PET-MAD-S 1.6 (machine-learned potential) gives Ga2Al2Bi3Sb (#5) a transverse wave speed cT in a polycrystalline solid of 2.000 km/s and a Debye temperature ΘD from the average sound velocity of 209.8 K.